DFT results

With PBEsol, we obtain for PtHfCa2O6 [C2/m, #12] (remark: doubtful) a CBM effective mass of 1.12 m0.
With r²SCAN, we obtain for Sn2HfBa3O9 [P4/mmm, #123] a CBM effective mass of 0.28 m0.